With PBE+D4, we obtain for a neutral Li interstitial in beta-Si3N4 [P63/m] (28-atom cell, N-rich) (remark: doubtful: it includes the strain energy of another functional's geometry) a formation energy E_f of 2.02 eV.
With GGA-PBE, we obtain for a neutral lattice vacancy (v_{Au}) in gold [Fm-3m] (27-atom cell, from the pure elements) (remark: doubtful: it includes the strain energy of another functional's geometry) a formation energy E_f of 0.53 eV. Experiment gives Au (Fm-3m) a vacancy formation energy of 0.97 eV (mean of at least ten determinations).